formula	space group	method	remark	magnetic moment per atom [μB/atom]
η-carbide-type Co3Mo3N	-	r2SCAN+rVV10	-	0.83
Ho4Te3S4	C2/m	r2SCAN+rVV10	4f moments left out	0.00
tetragonal Ni7MnAs2	#139	r²SCAN	-	0.00
anti-Th3P4-type La4Sb3	-	r2SCAN+rVV10	-	0.00
monoclinic CaHfP2O8	#12	r²SCAN	-	0.00
monoclinic Ta8Zn7CaO28	#5	r2SCANh	-	0.00
tetragonal Sc5CuSe4	#87	r2SCAN+rVV10	-	0.00
Zr2Fe2Ge2C	C2/m	r²SCAN	-	0.00
tetragonal BeCu2SiS4	#121	r2SCAN+rVV10	-	0.00
Hf3Zn3N	Fd-3m	r²SCAN	-	0.00
LaCuGe2	Cmcm	r2SCAN+rVV10	-	0.00
monoclinic Pd2NbTe3	#11	r2SCAN+rVV10	-	0.00
tetragonal Bi3O2Se3	#139	r2SCAN+rVV10	-	0.00
orthorhombic Co7Ge	#25	r²SCAN	-	1.50
A15 PtNb3	#223	GGA-PBEsol	-	0.00
Sb3O4F	P2/c	r2SCAN+rVV10	-	0.00
Ir	-	r2SCAN+rVV10	-	0.00
BiInO4	Cmmm	HSEsol	-	0.00
Pb7PdGa16Te16Se16	P1	HSEsol	-	0.00
NaLaTe2	P21/m	r²SCAN	-	0.00
tetragonal La5PS4	#139	r2SCAN+rVV10	-	0.00
tetragonal SnTi7Sr24O40	#119	r2SCANh	-	0.00
orthorhombic Sc4BiSe3	#47	r2SCAN+rVV10	-	0.00
hexagonal Pb3Sc5	#193	GGA-PBEsol	-	0.00